## amorphous InGaZnO4, O atom (bonded to 1 In, 1 Ga and 2 Zn; 3.78 Å from the defect) at an O vacancy (charge +2; the missing O was bonded to 1 In, 1 Ga and 2 Zn; nearest metals Ga at 2.0 Å, Zn at 2.1 Å, Zn at 2.2 Å, In at 2.4 Å and Ga at 3.5 Å)
HSE06 on r2SCAN geometries results
remark: such values missed their lab check; a learned potential made the glass; the sign means little, as η is near 1
nuclear quadrupole coupling constant C_Q of ¹⁷O: -2.34 MHz